{"formula": "SnPtS4", "sg": "C2/m", "case": "under biaxial strain of -1.5% in the (001) plane", "xc": "optB88-vdW", "volume [Å³ per atom]": 21}
{"formula": "Pd6Si2Ge", "sg": "P-62m", "xc": "PW91", "density of states within about 0.4 eV of the Fermi level [states/eV per atom]": 0.203}
{"formula": "CdF2", "sg": "P3121", "xc": "LDA", "remark": "doubtful: it includes the strain energy of another functional's geometry", "energy relative to the P6222 structure [meV/atom]": -201.0}
{"formula": "ordered ZnS0.8Se0.2", "sg": "R3m", "xc": "Stillinger-Weber (force field)", "remark": "without LO-TO splitting", "highest zone-center phonon [cm⁻¹]": 467}
{"formula": "ferroelectric LiNbO3", "case": "-1.2% uniaxial strain parallel to [0001]", "xc": "HSE06@PBE", "computed band gap [eV]": 5.5, "experiment": "unstrained LiNbO3 (trigonal, R3c): band gap 4.2 eV (single crystal)"}
{"formula": "CsHgIBr2", "sg": "P4/mmm", "xc": "r2SCAN", "computed band gap [eV]": 0.0}
{"formula": "PdNiSi2", "sg": "P4mm", "xc": "optB88-vdW", "density of states within about 0.2 eV of the Fermi level [states/eV per atom]": 0.281, "mean Fermi velocity [10⁵ m/s]": 6.485}
{"formula": "Li3Ni2SbO6", "sg": "C2/m", "case": "fixed Li3Zn2SbO6 cell", "xc": "LDA", "mean distance to the nearest neighbour [Å]": 2.038, "mean distance from the Ni site to its 6 nearest neighbours [Å]": 2.067}
{"formula": "Ti2NbVO8", "sg": "Pmmm", "case": "-1.5% (001) biaxial strain, out-of-plane dimension fixed", "xc": "PET-OMat-S (machine-learned potential)", "energy relative to the unstrained cell [meV/atom]": 9.310, "mean in-plane stress, positive in tension [GPa]": -9.218}
{"formula": "MnVAsSb", "sg": "P3m1", "case": "under 2 GPa", "xc": "revTPSS", "density of states within about 0.2 eV of the Fermi level [states/eV per atom]": 0.644, "spin polarisation near the Fermi level [%]": -15.30, "largest spin moment on one atom [μB]": 2.797}
{"formula": "In3NTe3", "sg": "P-62m", "xc": "PET-OMat-S (machine-learned potential)", "volume [Å³ per atom]": 27}
{"formula": "MnFeNi", "sg": "Imm2", "xc": "MEAM (force field)", "volume [Å³ per atom]": 12}
{"formula": "BaSrHfZrO6", "sg": "P2/m", "case": "under 4 GPa", "xc": "PBE", "volume [Å³ per atom]": 14}
{"formula": "HfTiGe2", "sg": "Amm2", "case": "+3% shear strain between [001] and [100]", "xc": "rev-vdW-DF2", "density of states within about 0.2 eV of the Fermi level [states/eV per atom]": 0.463, "mean Fermi velocity [10⁵ m/s]": 4.128, "energy relative to the unstrained cell [meV/atom]": 0.682, "shear stress [GPa]": 0.370}
{"formula": "NbSi3C2Ge2", "sg": "P3m1", "xc": "PBE", "volume [Å³ per atom]": 14}
{"formula": "GaB3N2P2", "sg": "P3m1", "xc": "PBEsol", "density [g/cm³]": 3.929, "mean distance to the nearest neighbour [Å]": 1.799, "lattice constant a [Å]": 3.046, "lattice constant c [Å]": 10.11, "mean distance from the Ga site to its 4 nearest neighbours [Å]": 1.916}
{"formula": "Al", "sg": "Fm-3m", "xc": "PBE", "bulk modulus [GPa]": 79, "experiment": "bulk modulus 75 GPa (293 K)"}
{"formula": "Ta2O5", "sg": "Cmmm", "case": "under biaxial strain of +1.6% in the (001) plane", "xc": "LDA", "lattice constant a [Å]": 3.883, "lattice constant b [Å]": 13.16, "lattice constant c [Å]": 3.842, "density [g/cm³]": 7.478, "mean distance to the nearest neighbour [Å]": 1.947, "shortest distance from O to its first shell of neighbours [Å]": 1.922, "experiment": "unstrained Ta2O5 (β, orthorhombic): density 8.18 g/cm³"}
{"formula": "AgSbCl4", "sg": "P3m1", "xc": "PBE+D3(BJ)", "remark": "doubtful: the cell is unstable against strain in DFT", "elastic constant C11 [GPa]": 23.15, "elastic constant C12 [GPa]": 45.06, "elastic constant C13 [GPa]": 8.10, "elastic constant C33 [GPa]": 12.92, "elastic constant C44 [GPa]": -1.98}
{"formula": "YSc2InN4", "sg": "I-4m2", "xc": "HSE03", "computed smallest direct gap [eV]": 1.631}
{"formula": "ZrTiNb4N6", "sg": "C2", "xc": "PBEsol", "density of states within about 0.4 eV of the Fermi level [states/eV per atom]": 0.403}
{"formula": "Al2Cu", "sg": "P-3m1", "case": "under biaxial strain of +1% in the (0001) plane", "xc": "r2SCAN", "remark": "without LO-TO splitting", "highest zone-center phonon [cm⁻¹]": 352}
{"formula": "B2NSb", "sg": "P-6m2", "xc": "LDA", "volume [Å³ per atom]": 15}
{"formula": "Ta2GeO2", "case": "2D form", "xc": "AM05", "work function [eV]": 5.0}